Crystal	Space group	System	lab value	Method	Remark	Result
dysprosium(III) oxide (Dy2O3)	Ia-3	lithium interstitial	-	HSE06	a lower state may be missing; the carriers may be the host's own; a further charge may be stable; this method missed its lab check	most positive stable charge 1 e; minimum stable charge state 0.00 e
amorphous SiO2 with 4.1 OH per nm²	-	reaction O-Si(nPr)(OMe)2* + H2O → O-Si(nPr)(OH)(OMe)* + MeOH (co-reactant's ligand exchange; following O-H* + Si(nPr)(OMe)3 → O-Si(nPr)(OMe)2* + MeOH; the grafted Si is bonded to one O of the surface), 1.45 nm² cell	-	ωB97M-V//r2SCAN+rVV10 with a CCSD(T) cluster correction	r2SCAN+rVV10 missed its lab check on barriers; one patch of a glass that a learned potential made	surface reaction barrier from the adsorbed reactant, E_act 1.12 eV; ΔETS with reactants at infinite separation as reference 0.79 eV; reverse activation energy from the adsorbed products 0.93 eV; overall energy barrier including desorption (largest rise from any state to a later one) 1.12 eV
an isolated pair of neutral F and K atoms	-	lowest electronic state found, classical scattering by the repulsive part of the potential, by centre-of-mass energy	-	scalar-relativistic LDA	not checked against measurements	σMT(E = 100 eV) 2.18 Å²; σMT(E = 300 eV) 1.27 Å²; σMT(E = 1000 eV) 0.590 Å²; σMT(E = 3000 eV) 0.235 Å²
single O atom inserted into amorphous MoN	-	mean over cells, most stable site half filled in equilibrium with ideal triplet O2 gas	-	PBEsol on rescaled r2SCAN geometries	not checked against measurements; a most stable site has a host atom moved to another place, and a lower one may have been missed; a learned potential made the glass	log₁₀(p/bar) of the gas at 25 °C -94.5; log₁₀(p/bar) of the gas at 100 °C -73.6; log₁₀(p/bar) of the gas at 400 °C -36.7
clean amorphous InGaZnO4 surface	-	surface Ga atom (bonded to 3 O, and to Cl of the adsorbate; 1.1 Å below the adsorbate-free surface's top heavy atom) beside reacted SiHCl3 (split into Cl2HSi (on O and Zn) and Cl (on Ga)), adsorbed at an areal density of 0.86/nm²	-	r2SCAN ΔSCF on r2SCAN+rVV10 geometries	its lab check passed, but had no case like this; one small patch, and a learned potential made the glass; other products may be lower	Ga 2p3/2 CLS relative to the substrate component 0.70 eV; Ga 2p3/2 XPS shift due to initial-state effects, measured from the substrate's own peak 0.40 eV; Ga 2p3/2 core-level shift from the substrate line (final-state part only) 0.30 eV
nitrogen interstitial in an platinum(111)/amorphous HfO2/platinum(111) stack	-	0.9 Å from the outermost atomic plane of the electrode at interface 1, 9.9×10¹³ cm⁻²	-	PBEsol	one site in one model; not checked against measurements	E_f at the electrode's EF (N2 molecule reference) 0.14 eV
monoclinic hafnium dioxide	-	oxygen self-interstitial next to the oxygen self-interstitial, charge -2, C1 symmetry, local vibrational mode: the only one, mainly a stretch of O-O	-	r²SCAN	its lab check passed, but had no case like this	vibrational frequency in the harmonic approximation 949 1/cm; vibrational frequency in the harmonic approximation with both oxygen atoms of the defect as oxygen-18 rather than oxygen-16 896 1/cm
MoCp adsorbed on Si-terminated tetragonal MoSi2(112)	-	-	-	rev-vdW-DF2	-	q_Bader(ads) 0.25 e; ΔΦ (after minus before adsorption) at one adsorbate per 1.24 nm² -0.60 eV; highest harmonic wavenumber of the adsorbate 3149 1/cm
amorphous gallium zinc oxide with an atomic Ga:Zn ratio of 1:1	-	Ga atom (neighbours O at 1.86, 1.87, 1.91 and 2.01 Å; nearest metal Zn at 2.91 Å; 5.91 Å from the defect) at an O vacancy holding one H (charge 0; as H on metal; the missing O was bonded to 2 Ga and 1 Zn; nearest metals Ga at 1.8 Å, Zn at 2.0 Å, Ga at 2.9 Å, Zn at 3.0 Å and Zn at 3.1 Å)	-	LAK on r2SCAN geometries	not checked against measurements; a learned potential made the glass; the isotropic part lacks core polarization; this form is never the stable one in HSE06	Ga-69 isotropic HFCC 50.7 MHz; ⁶⁹Ga principal HFCC (smallest in magnitude) 48.2 MHz; principal ⁶⁹Ga HFCC (middle in magnitude) 48.4 MHz; largest-magnitude ⁶⁹Ga A-tensor principal component 55.5 MHz
clean Mo(110) surface	-	reaction CH3S* → CH3* + S* at a full inhibitor layer of methanethiol (bound by MeSH → CH3S* + ½ H2; 7.8 per nm²), 1.54 nm² periodic slab model	-	r2SCAN+rVV10	-	partial charge of the reacting Mo atom at the transition state from Bader analysis 0.17 e; partial charge of the reacting C atom at the transition state from Bader analysis -0.19 e; partial charge of the reacting S atom at the transition state from Bader analysis -0.67 e
zinc-blende gallium(III) phosphide	-	carbon-for-gallium substitution	GaP (F-43m): defect level above the valence band = 0.054 eV (for C, acceptor)	r2SCAN with HSE06 band edges	this method missed its lab check	(+1/0) defect level above the top of the valence band 1.01 eV; (+1/0) defect level below the bottom of the conduction band 1.25 eV; (0/-1) defect level above the top of the valence band 1.38 eV; (0/-1) defect level below the bottom of the conduction band 0.88 eV
butanal adsorbed on W(110), with half a layer of O in threefold hollows (2×1)	-	intact molecule, surface coverage 0.88 nm^-2	-	rev-vdW-DF2	not checked against measurements	adsorption energy (negative if bound) -1.64 eV
the reaction Ru(cymene)(tmm)* → Ru(tmm)* + cymene* on Ru(0001)	-	cymene: p-cymene, tmm: trimethylenemethane	-	rev-vdW-DF2	this method puts whole depositions too far uphill	ΔrE for separately adsorbed species -2.96 eV
nickel monoaluminide (NiAl)	Pm-3m	palladium on a nickel site at an antiphase domain boundary lying on (110), shift vector 1/2[1-11], laterally offset from the ideal fault structure	-	RPBE on r2SCAN geometries	not checked against measurements	segregation energy at the site closest to the fault plane (negative = bound) -0.159 eV
gas-phase reaction WI6 + NH3 → WI5(NH2) + HI	-	-	-	CCSD(T)//PBE0-D3(BJ)	not checked against measurements	reaction enthalpy at 298 K -6.0 kJ/mol
3-layer stack of WSi2N4 in AbBcBbA BcCaCcB AbBcBbA stacking	-	site order: bottom to top, uppercase = anion	-	r2SCAN+rVV10	not checked against measurements	vacuum-aligned VBM at Γ (upper-side vacuum) -5.198 eV; VBM weight on layer 1 from the bottom 42 %; VBM weight on layer 2 from the bottom 15 %; VBM weight on layer 3 from the bottom 42 %; E_CBM at K w.r.t. the vacuum above the top surface -3.095 eV; fraction of the CBM probability density in layer 1 from the bottom 0.00 %
an O vacancy in a stack of amorphous Al2O3 between W(110) electrodes with 6.2 more O per nm²	-	1.3 Å from the electrode's outer plane at interface 1, at a site bonded to 1 Al + 3 W, 8.8×10¹³ per cm²	-	LAK	one site in one model; unstable Bader basins	number of electrons the electrode gains from the defect, from Bader analysis 1.24
Cu	Fm-3m	Mg-C pair (Mg on Cu's site and interstitial C), 108-site supercell	-	r²SCAN	not checked against measurements	Eb of the most stable configuration found (Eb > 0 for attraction) 0.139 eV
hydroxylated bixbyite In2O3(111) with a bridging OH coverage of 3.4 per nm², in which 3.4 OH per nm² have been replaced by Br	-	reaction OH(surface) + 1/2 Br2(g) → Br(surface) + 1/2 O2(g) + 1/2 H2(g), in-plane supercell area: 1.78 nm2	-	RPBE//r2SCAN+rVV10	not checked against measurements	average ΔE of reaction over the coverage range from zero to the present coverage 1.22 eV
amorphous In-Ga-Zn oxide (In:Ga:Zn = 10:1:1)	-	In atom (bonded to 6 O; 3.14 Å from the defect) at interstitial H (charge +1; as a hydroxyl; nearest metals In at 2.5 Å, In at 2.6 Å, In at 2.6 Å, In at 2.9 Å and In at 3.1 Å)	-	LAK on r2SCAN geometries	such values missed their lab check, which had only other elements; a learned potential made the glass	¹¹⁵In nuclear quadrupole coupling constant (C_Q) 217 MHz
clean Si-Co-Si trilayer-terminated CoSi2(111)	-	Ge atom (in GeH2; bonded to 2 H, and to Co and Si of the surface) of reacted GeH4 (split into GeH2 (on Co and Si) and 2 × H (on Si)), adsorbed at an areal density of 0.91/nm²	-	r2SCAN ΔSCF on r2SCAN+rVV10 geometries	its lab check passed, but had no case like this; a 3p hole stands in for the 3d one; other products may be lower	BE(Ge 3d5/2) relative to the Fermi edge with single-line experimental calibration 29.60 eV
α-aluminium oxide	-	oxygen monovacancy, net magnetization 1 μB (q = +1), 0 μB (q = 0)	-	DD-r2SCAN	such values missed their lab check	vertical emission energy for radiative electron capture at charge state +1 3.19 eV; vertical photoionisation energy for electron release from charge state 0 6.60 eV; photon energy of vertical emission on hole capture at charge 0, if radiative 3.55 eV; vertical optical ionization energy, hole to the valence band, initial charge state +1 6.96 eV
the gas-phase dissociation V(O)Me⁻ → VO + CH3⁻	-	-	-	ωB97M-V//ωB97X-D3(BJ)	not checked against measurements	dissociation energy at 0 K 3.53 eV
NH2/H-terminated Si(100)-(2×1) (one of each per dimer, all NH2 on the same side of the dimer row)	-	reaction N-H* + SiMe3(NMe2) → N-SiMe3* + HNMe2 (SiMe3(NMe2) = (dimethylamino)trimethylsilane), 1.18 nm² periodic slab model	-	optB88-vdW//r2SCAN+rVV10	r2SCAN+rVV10 missed its lab check on barriers	ETS − EIS, with the adsorbed state as initial state (IS) 1.25 eV; ΔE‡ relative to the separated reactants 0.57 eV